Computed values

Formula & Space group & Functional & Result \\
\hline
Ga3Al2N2As3 & R3m & MACE-MPA-0 (machine-learned potential) & bulk elastic modulus 85 GPa \\
MnCoAgGe & F-43m & PET-OMat-S (machine-learned potential) & atomic volume 14.2 A^3/atom \\